{"compound": "(10-10)-oriented Sc10Ge3Sb3 surface", "space_group": "P-62m", "method": "r2SCAN meta-GGA", "E_surf [J/m²]": 1.2}
{"compound": "(010)-oriented CdSnAsP surface", "space_group": "Cc", "system": "different surface termination", "method": "r2SCAN meta-GGA", "E_surf [J/m²]": 0.6}
{"compound": "(0001)-oriented Mg6Sn2Ge surface", "space_group": "P-3m1", "method": "r2SCAN meta-GGA", "E_surf [J/m²]": 0.5}
{"compound": "(112)-oriented Ba3SrCa2W2O12 surface", "space_group": "P1", "method": "r2SCAN+rVV10", "E_surf [J/m²]": 1.2}
{"compound": "(113)-oriented Ni12Pt3Al surface", "space_group": "P4/mmm", "method": "r2SCAN meta-GGA", "E_surf [J/m²]": 2.0}
{"compound": "CsBrF6 (cesium hexafluorobromate(V))", "space_group": "R-3", "system": "(01-12) facet", "method": "r2SCAN+rVV10", "E_surf [J/m²]": 0.2}
{"compound": "(100)-oriented YMoO3 surface", "space_group": "Pnma", "method": "r2SCAN+U", "E_surf [J/m²]": 1.6}
{"compound": "1T-WS2", "space_group": "P-3m1", "system": "(01-11) surface", "method": "r2SCAN+rVV10", "remark": "perhaps lowered by a distortion", "E_surf [J/m²]": 0.2}
{"compound": "(331)-oriented CoBe2 surface", "space_group": "Fd-3m", "method": "r2SCAN meta-GGA", "E_surf [J/m²]": 2.8}
{"compound": "Te2O5 (tellurium pentoxide)", "space_group": "P21", "system": "(102) facet", "method": "r2SCAN+rVV10", "E_surf [J/m²]": 0.9}
{"compound": "Cu2CdGeTe2S2", "space_group": "C2", "system": "(100) surface", "method": "r2SCAN meta-GGA", "E_surf [J/m²]": 0.3}
{"compound": "(21-1)-oriented Cu6Sn5 surface", "space_group": "C2/c", "method": "r2SCAN meta-GGA", "E_surf [J/m²]": 0.9}
{"compound": "(001)-oriented orthorhombic Ni3Sb surface", "system": "spin polarisation off", "method": "r2SCAN meta-GGA", "E_surf [J/m²]": 1.1}
{"compound": "SrSc2Te4", "space_group": "Pnma", "system": "(101) surface", "method": "r2SCAN meta-GGA", "E_surf [J/m²]": 0.5}
{"compound": "(111)-oriented MgMo2O4 surface", "space_group": "Fd-3m", "method": "r2SCAN+U", "E_surf [J/m²]": 1.8}
{"compound": "(0001)-oriented Hf2GeC surface", "space_group": "P63/mmc", "method": "r2SCAN meta-GGA", "E_surf [J/m²]": 2.5}